First-principles data

With transition-state theory on rev-vdW-DF2//r2SCAN+rVV10, we obtain for the reaction O-H* + MoO2Cl2 → O-MoO2Cl* + HCl at a full inhibitor layer of methanethiol (bound by MeSH + OH* → CH3S* + H2O; 4.5 per nm²) on a-Al2O3 (7.2 OH/nm²) (supercell area 1.11 nm², p_gas = 10 Pa) (remark: not checked against measurements; one patch of a glass that a learned potential made; the slab has a lower form; with estimated vibrations) a log10 of the rate constant of the reaction from the adsorbed state in s⁻¹ (400 °C) of 2.5.
Calculations on the reaction [C2H2N3]H* + Ru(EtCp)2 → [C2H2N3]Ru(EtCp)* + EtCpH (Ru(EtCp)2 = bis(ethylcyclopentadienyl)ruthenium) at a full inhibitor layer of 1,2,4-triazole (bound by triazole → C2H3N3*; 3.8 per nm²), less one molecule per cell, on bare (0001) face of ruthenium (supercell area 1.57 nm², p_gas = 10 Pa) with transition-state theory on rev-vdW-DF2//r2SCAN+rVV10 (remark: not checked against measurements; an unconfirmed saddle; with estimated vibrations) yield a log10 of the rate constant of the reaction from the adsorbed state in s⁻¹ (250 °C) of -8.2.